HISS predicts that IrMo3Zr2 (R-3m, No. 166) (+3% shear strain between [11-20] and [1-100]) has a calculated band-gap energy of 0.00 eV.